First-principles data

SiMe2Cl2 adsorbed on bare Cu(111), coverage 1.14 per nm², intact by r2SCAN+rVV10 (remark: this method missed its lab check; at best metastable, as a reacted form is lower in r2SCAN+rVV10) -> adsorption energy (negative if bound) -0.55 eV
B2H6 adsorbed on hydroxylated monoclinic HfO2(-111), with 2.3 terminal OH, 2.3 bridging OH and 2.3 H2O per nm², coverage 0.76 per nm², intact by RPBE-D3//r2SCAN+rVV10 (remark: not checked against measurements) -> adsorption energy (negative if bound) -0.39 eV
BH3 adsorbed on Si(100)-(2×1), with one Cl on each dimer atom, coverage 0.85 per nm², intact by RPBE-D3//r2SCAN+rVV10 (remark: not checked against measurements; counts from the monomer, though the vapour can be largely dimers; at best metastable, as a reacted form is lower in r2SCAN+rVV10) -> adsorption energy (negative if bound) -0.15 eV
AlEt3 adsorbed on bare α-Al2O3(0001), coverage 0.73 per nm², intact by r2SCAN+rVV10 (remark: not checked against measurements; counts from the monomer, though the vapour can be largely dimers; at best metastable, as a reacted form is lower in r2SCAN+rVV10) -> adsorption energy (negative if bound) -2.98 eV
Zr(NMe2)4 adsorbed on amorphous SiO2 with 4.1 Si-CH3 per nm², coverage 0.69 per nm², intact by HSE06-D3//r2SCAN+rVV10 (remark: not checked against measurements; one small patch, and a learned potential made the glass) -> adsorption energy (negative if bound) -0.96 eV
SiMe3Cl adsorbed on β-Si3N4(0001) with 6.0 F and 6.0 NH per nm², coverage 0.67 per nm², intact by r2SCAN+rVV10 (remark: not checked against measurements) -> adsorption energy (negative if bound) -0.46 eV
BH₃ adsorbed on the Mo(110) surface precovered with 1.7 × 10^14 (CH₃)₃CN/cm², 1.75 nm² cell by r2SCAN+rVV10//rev-vdW-DF2 (remark: the same calculation in rev-vdW-DF2 missed its lab check on clean surfaces) -> adsorption energy (negative if bound) -3.24 eV
cyclo-[CH₂CH₂CH₂CH₂CH₂] on Al-terminated Al₃Ti(110) by r2SCAN+rVV10//rev-vdW-DF2 (remark: the same calculation in rev-vdW-DF2 missed its lab check) -> adsorption energy (negative if bound) -0.37 eV, formation energy (against CH4(g) and H2(g)) 3.56 eV
Ru(dmbd)(CO)3 adsorbed on Al-terminated RuAl(100), dmbd: 2,3-dimethylbutadiene by r2SCAN+rVV10//rev-vdW-DF2 (remark: the same calculation in rev-vdW-DF2 missed its lab check) -> adsorption energy (negative if bound) -1.24 eV, formation energy (against Ru(s), CH4(g), H2O(g) and H2(g)) 11.41 eV
Ru(cymene)(chd) adsorbed on Ru(0001) precovered with 0.6 cymene per nm², 1.59 nm² cell, chd: 1,3-cyclohexadiene, cymene: p-cymene by rev-vdW-DF2 (remark: this method missed its lab check on clean surfaces) -> adsorption energy (negative if bound) -1.49 eV, change in adsorption energy from the clean surface (positive if weaker) 0.34 eV
SiCl₄ on hydroxyl-covered wurtzite ZnO (101̄0) with μ1-OH, bridging OH and H₂O densities of 3.0, 3.0 and 3.0 nm⁻², respectively, coverage 0.75 per nm², intact by rev-vdW-DF2//r2SCAN+rVV10 (remark: not checked against measurements; partly dissociated, with a bond stretched by over 18%; at best metastable, as a reacted form is lower in r2SCAN+rVV10; a bond of the surface opens) -> adsorption energy (negative if bound) -0.37 eV
CHF₃ on the fully Si–OH terminated 4H-SiC(0001) surface, coverage 1.02 per nm², intact by HSE06-D3//r2SCAN+rVV10 (remark: not checked against measurements; an idealized termination) -> adsorption energy (negative if bound) -0.20 eV
SO2 adsorbed on bare NiSi(010), in the setting Pnma, whose b is the shortest axis, coverage 0.89 per nm², intact by rev-vdW-DF2 (remark: not checked against measurements; may include a relaxation of the slab itself; the thin slab distorts; the surface is metastable, as it has a lower form) -> adsorption energy (negative if bound) -3.03 eV
Zr(NMe2)4 adsorbed on fluorinated monoclinic ZrO2(-111), with 18.0 F per nm², coverage 0.75 per nm², intact by RPBE-D3//r2SCAN+rVV10 (remark: not checked against measurements; the surface is metastable, as it has a lower form; a bond of the surface opens) -> adsorption energy (negative if bound) -2.08 eV
BF₃ on the fluorinated rutile TiO₂(110) surface carrying 5.2 terminal and 5.2 bridging F atoms per nm², coverage 0.87 per nm², intact by RPBE-D3//r2SCAN+rVV10 (remark: not checked against measurements; depends on the slab's thickness; the surface is metastable, as it has a lower form) -> adsorption energy (negative if bound) -0.16 eV
Si2Cl6 adsorbed on Ir(111), with a quarter layer of O in fcc hollows (2×2), coverage 0.98 per nm², intact by vdW-DF2 (remark: not checked against measurements; at best metastable, as a reacted form is lower in r2SCAN+rVV10) -> adsorption energy (negative if bound) -0.65 eV